Simulation summary

Cl atom elimination from HfF2Cl upon gas-phase electron capture to leave the HfF2⁻ anion / ωB97M-V//ωB97X-D3(BJ) (remark: not checked against measurements) / E_th (thermochemical, 0 K): 4.20 eV
single gas-phase pair of neutral N and K atoms, lowest electronic state found, head-on collision, by centre-of-mass energy / scalar-relativistic LDA (remark: not checked against measurements) / apsis of the collision at 1 eV: 1.585 Å / apsis of the collision at 3 eV: 1.374 Å / apsis of the collision at 10 eV: 1.142 Å / apsis of the collision at 30 eV: 0.945 Å / apsis of the collision at 100 eV: 0.736 Å / apsis of the collision at 300 eV: 0.539 Å
cleavage of one H atom from adsorbed CH2CH to form CH2C* and H* on the Sc/Si termination of ScSi(010) (axes chosen so that c < a < b) / optB88-vdW//rev-vdW-DF2 (remark: the same calculation in rev-vdW-DF2 missed its lab check) / reaction barrier measured from the adsorbed reactant: 0.93 eV
β-Si3N4, Mg on the Si site, charge -2, no free-carrier scattering, 1e20 defects/cm³ / PBEsol (partly with r²SCAN force constants) + T-matrix and Boltzmann transport (remark: the same calculation in r2SCAN missed its lab check on dopants that give free carriers; this method makes the pure crystal's conductivity far too high) / average defect scattering rate of 2 THz phonons from mass contrast alone: 0.0028 ns⁻¹ / average defect scattering rate of 3 THz phonons from mass contrast alone: 0.017 ns⁻¹ / average defect scattering rate of 4 THz phonons from mass contrast alone: 0.042 ns⁻¹ / average defect scattering rate of 6 THz phonons from mass contrast alone: 0.31 ns⁻¹ / average defect scattering rate of 8 THz phonons from mass contrast alone: 1.0 ns⁻¹ / average defect scattering rate of 12 THz phonons from mass contrast alone: 1.5 ns⁻¹
amorphous indium gallium zinc oxide with an atomic ratio of In:Ga:Zn = 1:1:4, O atom (bonded to 2 Ga and 1 Zn; to 1 Ga and 2 Zn without the defect; 2.17 Å from the defect) at an O vacancy holding two H (charge 0; as two H on metals; the missing O was bonded to 2 Ga and 1 Zn; nearest metals Zn at 1.9 Å, Ga at 1.9 Å, Ga at 2.1 Å, Ga at 3.0 Å and Ga at 3.1 Å) / LAK on r²SCAN geometries (remark: such values missed their lab check; a learned potential made the glass; includes a lasting rearrangement of the glass) / oxygen-17 quadrupolar coupling C_Q: 4.54 MHz
amorphous InGaZnO4 (cooled at 3 K/ps), In atom (neighbours O at 2.06, 2.06, 2.15, 2.20 and 2.26 Å; nearest metal Ga at 3.17 Å; 2.33 Å from the defect) at an O vacancy (charge +2; the missing O was bonded to 3 In; nearest metals In at 1.9 Å, In at 2.3 Å, In at 2.3 Å, Ga at 3.0 Å and Ga at 3.5 Å) / r2SCAN (remark: such values missed their lab check, which had only other elements; a learned potential made the glass) / quadrupole coupling constant C_Q of ¹¹⁵In: 214 MHz / EFG asymmetry parameter η: 0.78
the reaction TiCpCl3(g) + 7/2 SiH4(g) → TiSi2(s) + 3/2 SiCl2(g) + 5/2 C2H4(g) + 9/2 H2(g) / ωB97M-V with measured sublimation enthalpies and rev-vdW-DF2's formation energy of the solid (remark: this method missed its lab check) / ΔH(298 K) of reaction: 1.66 eV
NbH2⁺ (rearranged) + H + 2e⁻ channel in the electron ionization of gas-phase NbH3 / CCSD(T)//ωB97X-D3(BJ) (remark: not checked against measurements; a structure keeps a stray imaginary mode) / E_th (thermochemical, 0 K): 9.84 eV